Computed values

HSE06 run on WSi2N4 [P63/mmc] finished: theoretical band gap = 2.63 eV
HSE06 run on ordered Mg0.2Hg0.8S [#119] finished: p-type Fermi surface complexity factor calculated with the HSE06 hybrid functional = 1.2, smallest principal hole effective mass (HSE06) = 0.93 m_e, HSE06-calculated hole mass m_h along the highest-mass direction = 2.16 m_e, minimum vertical separation between the two highest valence bands near the VBM (HSE06) = 0.02 eV, assured hole Fermi surface complexity factor (HSE06) = 1.2, assured valence-band density of states effective mass at the HSE06 level = 1.32 m_e
r2SCAN run on AlSb [P42/mnm], (201) surface finished: surface energy σ = 0.56 J/m2
r2SCANh run on CdSe3I2 [P-1] finished: theoretical band gap = 2.67 eV
r2SCAN+rVV10 run on LiGdGe30Te24Se8 [Cm] finished: bulk modulus = 38 GPa
HSE06 run on RbCrTiO4 [P21/m] finished: theoretical band gap = 3.72 eV
r2SCAN+rVV10 run on Mg2N4SiSn [#7] finished: volume = 12.1 Å^3/atom
r2SCAN run on CoRuTc2 [#59] (remark: the magnetic order is undecided) finished: maximum local moment m_max = 0.51 Bohr magnetons, magnetic polarization J = 0.00 T, magnitude of the spin polarisation P at the Fermi energy = 0.00 %, energy change from FM to the most stable non-FM ordering = -0.7 meV per magnetic atom